DFT results

crystal; space group; system; lab value; theory; remark; calculated bandgap energy [eV]
kyanite (Al2SiO5); -; +1.5% uniaxial strain along [010]; unstrained Al2SiO5 (kyanite, P-1): band gap 9.4 eV (300 K, normal-incidence specular reflectance); GW (G0W0@HSE06); -; 9.1
B1 YSe; -; -; band gap 0 eV (a metal, no gap); LDA; -; 0.0
Hf-Pt-Au compound Hf5Pt4Au; P4/mmm; on the lattice of Ti5Pt4Au; -; HSE12s; -; 0.0
zinc-blende GaN; F-43m; -; band gap 3.3 eV (zincblende, low temperature); HSE06; -; 3.1
PbCd3SeTe3; R3m; -; -; SCAN+rVV10; -; 1.2
strontium carbide (Sr3C); Cmme; at 1 GPa; -; N12; -; 0.0
barium germanide (BaGe6); Cmcm; -; -; r2SCAN+rVV10; -; 0.0
Pt-Cu compound Pt5Cu7; Cmmm; on the lattice of Ni5Cu7; -; BEEF-vdW; -; 0.0
Sn3SeTe2; P3m1; P3m1 order with 33% unlike pairs; -; HSE06; -; 0.0
palmierite-type Ba3Nb2O8; -; -; -; r2SCAN0; -; 7.2
Ti-Ru-Rh-Tl compound TiRuRhTl; F-43m; -; -; MS2; -; 0.0
Ga2Al2BAs5; R3m; -1.2% uniaxial strain along [0001]; -; PBEsol; doubtful: the gap is so narrow that the bands may be crossed or inverted; 0.1